{"compound": "Ir4Ni5", "space_group": "I4/mmm", "system": "(110) surface, 16.5 Å film", "method": "vdW-DF2", "D(E) averaged from about 0.2 eV below to about 0.2 eV above E_F [states/eV per atom]": 1.620}
{"compound": "anatase TiO2", "space_group": "I41/amd", "system": "magnesium substituting for titanium, substituted fraction x = 1/10", "method": "r²SCAN", "lattice parameter along the a axis [Å]": 3.800, "lattice parameter c [Å]": 9.560, "average bond length at the dopant site (6 nearest neighbors) [Å]": 2.053, "atomic volume change ΔΩ/Ω_0 [%]": 0.949}
{"compound": "Mn2Cr3GaS8", "space_group": "R-3m", "system": "Fe substituting for Mn, 1 in 4", "method": "GGA-PBEsol", "energy of substitution [eV]": 0.57}
{"compound": "ordered Ta3W0.5Mo0.5(100)", "space_group": "I4/mmm", "system": "film 11.4 angstroms in thickness", "method": "GGA-PBEsol", "computed band-gap energy [eV]": 0.00}
{"compound": "6H-Ba3SrTa2O9", "system": "neutral tantalum vacancy defect, periodic cell with 30 atoms", "method": "r²SCAN", "remark": "doubtful: the cell, or its vacuum, may be too small for this result", "cell spin magnetic moment [μ_B]": 1, "max. atomic spin moment m_s [μ_B]": 0.311}
{"compound": "CrCo5", "space_group": "C2/m", "system": "(100) surface, 7.3 Å film", "method": "GGA-PBEsol", "remark": "doubtful", "workfunction [eV]": 4.73}
{"compound": "SnCoGe", "space_group": "F-43m", "system": "(110) surface, 6.2 Å film", "method": "r2SCAN+rVV10", "surface formation energy [J/m²]": 1.24}
{"compound": "Sc2HfGe2(100)", "space_group": "P4/mbm", "system": "film 14.2 angstroms in thickness", "method": "AM05", "remark": "doubtful: it includes the strain energy of another functional's geometry", "surface formation energy [J/m²]": 2.04}
{"compound": "Y2Rh3Sn5", "space_group": "P21", "system": "cadmium substituting for tin (site 5 of 5), substituted fraction x = 1/20", "method": "LDA", "remark": "doubtful: it includes the strain energy of another functional's geometry", "energy of substitution [eV]": 1.09}
{"compound": "YbAl2Si2", "space_group": "P-3m1", "system": "(11-20) surface, 8.3 Å film", "method": "HSE", "remark": "doubtful", "CBM depth below vacuum [eV]": 3.52}
{"compound": "Ca2BiF(001)", "space_group": "P21/c", "system": "film 6.9 angstroms in thickness", "method": "HISS", "computed band-gap energy [eV]": 1.67}
{"compound": "Ba2F2BrI", "space_group": "P4mm", "system": "tellurium substituting for bromine, substituted fraction x = 1/4", "method": "N12", "cell spin magnetic moment [μ_B]": 1}
{"compound": "K3NaMo2O8", "space_group": "P-3m1", "system": "neutral fluorine interstitial defect, periodic cell with 42 atoms", "method": "HSE", "computed largest energy gap near the Fermi level [eV]": 3.003, "computed energy of the lowest unoccupied state relative to the highest occupied state [eV]": 3.003, "cell spin magnetic moment [μ_B]": 1, "max. atomic spin moment m_s [μ_B]": 0.717}
{"compound": "Ta5Mo4Co", "space_group": "P4/mmm", "method": "HSE", "D(E) averaged from about 0.2 eV below to about 0.2 eV above E_F [states/eV per atom]": 0.522}
{"compound": "Sc3SiTe2", "space_group": "C2/m", "method": "r2SCAN+SOC", "remark": "doubtful: it includes the strain energy of another functional's geometry", "formation energy from the elements [eV per atom]": -1.21}
{"compound": "K2MnI5(100)", "space_group": "I4mm", "system": "film 12.5 angstroms in thickness", "method": "HISS", "CBM depth below vacuum [eV]": 6.02}